First-principles data

Pt3Cu7 (C2/m, monoclinic)
functional: DFT (PBEsol)
elastic Debye temperature: 313.5 K

Pb8Se3S5 (P2/m, monoclinic)
functional: PET-MAD-S 1.6 (machine-learned potential)
elastic Debye temperature: 190.2 K

B3AlNP3 (Amm2)
functional: MACE-MPA-0 (machine-learned potential)
elastic Debye temperature: 718.6 K

YCu3P2 (C2/m, monoclinic)
functional: DFT (PBEsol)
elastic Debye temperature: 336.3 K

Zr3Ti3CoS2 (P-62m, hexagonal)
functional: DFT (PBEsol)
elastic Debye temperature: 482.0 K

CaTlInPbBr6 (R3, rhombohedral)
functional: r2SCAN meta-GGA
elastic Debye temperature: 109.9 K

Ca3RhSn3 (C2/m, monoclinic)
functional: DFT (PBEsol)
elastic Debye temperature: 246.3 K

GdNi2Pd2In (Imm2)
functional: SevenNet-0 (machine-learned potential)
elastic Debye temperature: 232.3 K

Ca2Hf3O8 (C2/m)
functional: DFT (PBEsol)
elastic Debye temperature: 392.3 K

PtNiSi2 (P21/m, monoclinic)
functional: r2SCAN meta-GGA
elastic Debye temperature: 418.5 K

Ca2MgTe3 (Immm)
functional: SevenNet-0 (machine-learned potential)
elastic Debye temperature: 230.9 K

MgHgTe2 (P3m1, trigonal)
functional: DFT (PBEsol)
elastic Debye temperature: 148.5 K

Sc5GeTe5 (C2/m, monoclinic)
functional: DFT (PBEsol)
elastic Debye temperature: 294.2 K

TaNbMoP3 (Cm, monoclinic)
functional: DFT (PBEsol)
elastic Debye temperature: 531.6 K

La6Co2N (C2/m)
functional: DFT (PBEsol)
elastic Debye temperature: 132.2 K

AgCdHgBSe4 (I-4, tetragonal)
functional: r2SCAN meta-GGA
elastic Debye temperature: 198.8 K

Ti3InAl4N8 (P3m1, trigonal)
functional: PET-OMat-S (machine-learned potential)
elastic Debye temperature: 624.8 K

Ti6Co2NiPd3 (Cmmm, orthorhombic)
functional: DFT (PBEsol)
elastic Debye temperature: 349.7 K

Hf6C3O2 (C2/m, monoclinic)
functional: DFT (PBEsol)
elastic Debye temperature: 435.5 K

Zr2AuAg (P4/mmm, tetragonal)
functional: DFT (PBEsol)
elastic Debye temperature: 231.8 K

Sr3CaAu2P2 (Cm, monoclinic)
functional: r2SCAN meta-GGA
elastic Debye temperature: 190.5 K

Na2TiNi2S4 (C2/m, monoclinic)
functional: r2SCAN meta-GGA
elastic Debye temperature: 364.0 K

SrLaO4 (C2/m, monoclinic)
functional: DFT (PBEsol)
elastic Debye temperature: 317.7 K

MgNiSi (Pnma)
functional: DFT (PBEsol)
elastic Debye temperature: 494.6 K

Fe3Co2Ga (C2/m, monoclinic)
functional: MACE-MPA-0 (machine-learned potential)
elastic Debye temperature: 446.4 K

Sc4Sb3S (Cmmm, orthorhombic)
functional: DFT (PBEsol)
elastic Debye temperature: 338.2 K

Ca6SeTe4S (C2/m)
functional: DFT (PBEsol)
elastic Debye temperature: 282.6 K

CaPtZn3 (Cmcm, orthorhombic)
functional: DFT (PBEsol)
elastic Debye temperature: 194.0 K

SrNi4P2 (Cmmm, orthorhombic)
functional: DFT (PBEsol)
elastic Debye temperature: 339.5 K

HfNbCoGe2 (C2/m, monoclinic)
functional: PET-OMat-S (machine-learned potential)
elastic Debye temperature: 350.3 K

PtCoCu2 (I-4m2, tetragonal)
functional: MACE-MPA-0 (machine-learned potential)
elastic Debye temperature: 314.8 K

TaMo2C2 (C2/m)
functional: r2SCAN meta-GGA
elastic Debye temperature: 470.3 K